Calculations on Nb5Te4 [I4/m] with DFT (r2SCAN) yield a magnetic moment of 0.0 μB per atom.
With DFT (r2SCAN), we obtain for Ti8C3N4 [C2/m, no. 12] a magnetic moment of 0.0 μB per atom.
With DFT (r2SCAN), we obtain for TaSnS2 [P63/mmc, no. 194] a magnetic moment of 0.0 μB per atom.
With DFT (r2SCAN), we obtain for ZrSe2O8 [Pnma, no. 62] a magnetic moment of 0.0 μB per atom.
Calculations on SnTe2 [P-3m1, no. 164] with vdW-DF3-opt2 yield a magnetic moment of 0.0 μB per atom.
Calculations on Pt7HoSi2 [I4/mmm, no. 139] with DFT (r2SCAN) (remark: 4f moments left out) yield a magnetic moment of 0.0 μB per atom.
Calculations on Zn2TeO5 [P21, no. 4] with DFT (r2SCAN) yield a magnetic moment of 0.0 μB per atom.
Calculations on SiSe [Cmcm, no. 63] with r2SCAN+D4 yield a magnetic moment of 0.0 μB per atom.
Calculations on ZnNa2Ge3 [Cm, no. 8] with DFT (r2SCAN) yield a magnetic moment of 0.0 μB per atom.
Calculations on Mg2In2Se4S [P-3m1] with HSEsol yield a magnetic moment of 0.0 μB per atom.
With r2SCAN+rVV10, we obtain for GeAsSe [Pnna, no. 52] a magnetic moment of 0.0 μB per atom.
Calculations on Co5Al4Ge [P4/mmm] with DFT-PBEsol (remark: the magnetic order is undecided) yield a magnetic moment of 0.1 μB per atom.
Calculations on TlCu2La2 [Cmmm, no. 65] with DFT-PBEsol yield a magnetic moment of 0.0 μB per atom.
With r2SCAN+rVV10, we obtain for PbS3 [P21/m, no. 11] a magnetic moment of 0.0 μB per atom.
Calculations on Mn2BaO4 [Pbcn, no. 60] with r2SCAN+U yield a magnetic moment of 0.0 μB per atom.
With DFT (r2SCAN), we obtain for Tl3FeCl5 [I4/mcm] a magnetic moment of 0.0 μB per atom.